compound  symmetry  case  method  shortest O-W distance [Å]
W  Im-3m  Al-O pair (Al on W's site and interstitial O), 108-site supercell, 3.64 Å apart, sharing 1 host neighbour, O beside 4 W  DFT (r2SCAN)  1.95